We ran r2SCAN meta-GGA on La2ZrRh4As3 in P-4m2, No. 115 and found that its wavelength at the reflectance minimum is 520 nm and its reflectivity at the dip wavelength is 44 %.
We ran r2SCAN meta-GGA on La2Cu3Au in Fmmm and found that its dNN(Cu–Cu) is 2.45 Å, its nearest-neighbour Cu–Au distance is 2.62 Å, its nearest-neighbour La–Cu distance is 3.12 Å and its nearest-neighbour La–Au distance is 3.19 Å.
When Li2AgPO4 in I-42m is calculated with r2SCAN meta-GGA, the conduction-band effective mass is 0.49 m_e.
We ran r²SCAN+rVV10 on Fr2TlYCl6 in Fm-3m, No. 225 and found that its conduction-band density-of-states effective mass is 2.6 m_e, its NC (300 K) is 1e+20 cm^-3, its energy separation between the two lowest conduction bands is 0.15 eV, its hole effective mass mp* is 0.73 m_e, its hole density-of-states effective mass is 1.7 m_e and its effective density of states in the valence band at 300 K is 5.6e+19 cm^-3.
When K3AmSi2O7 in Cmcm, No. 63 is calculated with r2SCAN meta-GGA, the mean K Bader volume is 19.6 Å3, the mean Am Bader volume is 17.7 Å3, the mean Si Bader volume is 2.8 Å3 and the mean O Bader volume is 17.3 Å3.
When Y3Ag4SnS8 in R-3m, No. 166 is calculated with r2SCAN meta-GGA, the reflectance at 450 nm is 25 %, the reflectance at 550 nm is 22 %, the reflectance at 633 nm is 27 % and the reflectance at 650 nm is 27 %.
When La2Pd5Cu5 in Pmmm is calculated with r2SCAN meta-GGA, the calculated electronic band gap is 0.0 eV.
We ran r2SCAN meta-GGA on TiAu6In2 in C2/m, No. 12 and found that its interband imaginary permittivity ε″ at 0.5 eV is 74, its interband imaginary permittivity ε″ at 0.75 eV is 55, its interband imaginary permittivity ε″ at 1 eV is 41, its interband imaginary permittivity ε″ at 1.25 eV is 33, its interband imaginary permittivity ε″ at 1.5 eV is 34 and its interband imaginary permittivity ε″ at 2 eV is 29.
When Ca3Au9In2 in Immm is calculated with r2SCAN meta-GGA, the Ca 3d contribution to N(EF) in states per eV per Ca atom is 0.25, the Au 5d contribution to N(EF) in states per eV per Au atom is 0.058, the In 5s contribution to N(EF) in states per eV per In atom is 0.091 and the In 5p contribution to N(EF) in states per eV per In atom is 0.49.
When SrPdIn2 in Cmcm, No. 63 is calculated with r2SCAN meta-GGA, the real dielectric function ε1(633 nm) is -1.7 and the imaginary dielectric function ε2(633 nm) is 14.
When Ca3PdPt2 in Cmmm, No. 65 is calculated with r2SCAN meta-GGA, the bulk modulus is 73 GPa.
We ran r2SCAN meta-GGA on Ba2Pt3O8 in R-3m, No. 166 and found that its convex hull distance ΔE_hull is 60 meV per atom, its E_coh is 4.79 eV per atom, its crystal density is 8.10 g/cm³ and its E_form (SOC) is -1.444 eV per atom.